Relaxed structures from a DFT study of a free-standing (010) film of 6 cation layers cut from polar orthorhombic (Pca21) Hf0.5Zr0.5O2; polar axis c, Hf and Zr in alternate planes, with 2 × (O added as a peroxide) on each face per 27 Å² cell

They can include metastable forms, forms that only their symmetry keeps from distorting, and reference structures, such as a clean host or a free molecule. Many lattices were held, and may come from another functional. Learned potentials proposed many of the starting structures, and made any amorphous part.

A film (6 Hf, 28 O and 6 Zr atoms), relaxed in r2SCAN+rVV10:
40
Lattice="5.0614 0 0 -0.0189 5.2481 0 0 0 29" pbc="T T F"
O 3.242 0.595 6.993
O 0.733 2.027 6.994
O 1.758 3.096 6.992
O 4.283 4.809 7.016
Zr 3.729 2.592 7.945
Hf 1.215 0.069 7.984
O 0.012 3.737 9.091
O 2.518 4.157 9.116
O 5.044 1.162 9.3
O 2.486 1.48 9.275
Hf 1.27 2.751 10.394
Zr 3.807 5.126 10.414
O 3.044 3.298 11.394
O 0.514 4.496 11.423
O 0.474 1.857 12.04
O 3 0.699 12.069
Hf 1.228 0.154 13.092
Zr 3.758 2.466 13.081
O 5.038 3.838 14.082
O 2.482 4.033 14.063
O 2.491 1.395 14.443
O 5.046 1.21 14.46
Hf 1.238 2.775 15.43
Zr 3.746 5.074 15.448
O 3.087 3.266 16.362
O 0.492 4.492 16.494
O 0.563 1.906 17.13
O 3.046 0.679 17.16
Zr 3.782 2.449 18.114
Hf 1.234 0.129 18.15
O 2.458 3.897 18.939
O 4.984 3.875 19.341
O 5.043 1.192 19.443
O 2.509 1.348 19.548
Hf 1.253 2.713 20.443
Zr 3.658 5.115 20.528
O 1.807 4.502 21.473
O 2.866 3.451 21.614
O 4.418 0.943 21.968
O 0.227 2.044 22.008
